{"compound": "BrO₇Pb₄", "space_group": "C2/m, monoclinic", "system": "two solute atoms far from each other", "method": "SOGGA11", "remark": "doubtful: it includes the strain energy of another functional's geometry", "interaction energy of the pair (negative for attraction) [eV]": -1.965}